{"formula": "PtRh2Mo3", "sg": "P4/mmm, tetragonal", "xc": "SevenNet-0 (machine-learned potential)", "K_0 [GPa]": 285}
{"formula": "SnAu3", "sg": "Pmmn, orthorhombic", "xc": "PET-OMAD-S (machine-learned potential)", "K_0 [GPa]": 117}
{"formula": "Al3Sc2YN6", "sg": "P3m1, trigonal", "xc": "GGA-PBEsol", "K_0 [GPa]": 217}
{"formula": "Ti6Co4CuAg", "sg": "I4/mmm", "xc": "EAM (force field)", "remark": "doubtful: it relaxed to a cell whose proportions differ from the given one's by over 8%", "K_0 [GPa]": 120}
{"formula": "Mn4HgSeTe4", "sg": "I-4", "xc": "MACE-MPA-0 (machine-learned potential)", "remark": "not the ground state", "K_0 [GPa]": 41}
{"formula": "SnIn4O8", "sg": "C2/m, monoclinic", "xc": "GGA-PBEsol", "K_0 [GPa]": 61}
{"formula": "AlHf4N2Te", "sg": "P-6m2, hexagonal", "xc": "GGA-PBEsol", "K_0 [GPa]": 160}
{"formula": "Al2InP2N", "sg": "I-4m2, tetragonal", "xc": "DFT-LDA", "K_0 [GPa]": 101}
{"formula": "Al6CuAg", "sg": "P4/mmm, tetragonal", "xc": "EAM (force field)", "K_0 [GPa]": 104}
{"formula": "PdV2", "sg": "Fd-3m, cubic", "xc": "GGA-PBEsol", "K_0 [GPa]": 196}
{"formula": "TiW4Ta2", "sg": "R-3m, rhombohedral", "xc": "EAM (force field)", "K_0 [GPa]": 223}
{"formula": "ordered In0.75Ga0.125Al0.125Sb", "sg": "R3m, rhombohedral", "xc": "GGA-PBEsol", "K_0 [GPa]": 45}